Calculated properties

1. YCoIrB2 (I-4m2): r2SCAN formation energy per atom -0.65 eV atom⁻¹
2. HfZrPt₆ intermetallic (P6₃/mmc): r2SCAN bare Drude plasma energy 2.13 eV, smallest principal value of unscreened ħω_p 1.96 eV, ħω of the lowest plasmon 13.23 eV, absorptance averaged over the solar spectrum in the opaque limit 45 %, T_lum (film thickness 10 nm) 14 %, width of the hyperbolic region 0.00 eV
3. RbVWO6 (P312): r2SCAN electron band mass 1.40 mₑ
4. barium yttrium fluoride Ba₂YF₇ (Pnma): r2SCAN calculated bandgap energy 6.99 eV
5. Sc₃PdAu₂ intermetallic (P4/mmm): r2SCAN partial DOS of Sc 3d states at E_F per eV and Sc atom 0.72, partial DOS of Pd 4d states at E_F per eV and Pd atom 0.18, partial DOS of Au 5d states at E_F per eV and Au atom 0.092
6. Ti6GaSn2 (P-62m): r2SCAN formation energy per atom -0.37 eV atom⁻¹
7. erbium palladium silicide ErPd₂Si₂ (I4/mmm): r2SCAN formation energy per atom -0.96 eV atom⁻¹
8. hafnium niobium nitride Hf₅NbN₆ (C2/m): r2SCAN principal component of the electric field gradient at the niobium site -0.95 ×10²¹ V/m², EFG asymmetry parameter η at the Nb site 0.27, modulus of the niobium nuclear quadrupole coupling e²Qq/h 7.36 MHz, Nb NQR frequency ν_NQR (highest line) 1.22 MHz
9. vanadium oxide VO₂ (C2/c): r²SCAN+U m*_h (3° off [10−1]) 3.0 mₑ, hole effective mass along the b axis 5.8 mₑ, m*_h (24° off [101]) 8.3 mₑ
10. Y₄GeSbTe₂ (P2/m): r²SCAN+rVV10 elastic tensor component C46 19.2 GPa
11. La2Ni5Al5 (Pm): r2SCAN plasma frequency 2.55 eV, v_F,rms 2.54 ×10⁵ m/s, ρλ 21.2 ×10⁻¹⁶ Ω m², lowest Drude plasma frequency 1.66 eV, largest principal plasma frequency 3.61 eV, best-axis ρλ 10.8 ×10⁻¹⁶ Ω m²
12. La₆PdZn₂ intermetallic (P-62m): r2SCAN principal component of the electric field gradient at the palladium site 11.4 ×10²¹ V/m², EFG asymmetry parameter η at the Pd site 0.00, modulus of the palladium nuclear quadrupole coupling e²Qq/h 182 MHz, Pd NQR frequency ν_NQR (highest line) 54.5 MHz, principal component of the electric field gradient at the zinc site 3.90 ×10²¹ V/m², EFG asymmetry parameter η at the Zn site 0.00
13. CaYIn₄ intermetallic (Pmmm): r2SCAN volume-normalised absorption cross-section of a small spherical particle in water over 400–700 nm 14 μm²/μm³, volume-normalised absorption cross-section of a small spherical particle in water over 700–1350 nm 5.4 μm²/μm³
14. Cu3SiSe4 (I-42m): r2SCAN average volume of copper atoms by Bader partitioning 14.7 Å3, average volume of silicon atoms by Bader partitioning 9.7 Å3, average volume of selenium atoms by Bader partitioning 27.6 Å3
15. nickel germanide Ni₅Ge (Cmme): r2SCAN shear modulus of elasticity 81.3 GPa, elastic modulus (E) 216 GPa, Poisson's ratio σ 0.33, crystallographic density D_x 9.32 g/cc, K 211 GPa, A_U 1.1
16. Na2Mn2TiS6 (C2/m): r²SCAN shifted to the HSE06 gap index of refraction at 25° to the a-axis for a wavelength of 589 nm 2.40, refractive index at 589 nm at 43° to the c axis 2.85, index of refraction at 12° to the b-axis for a wavelength of 589 nm 3.72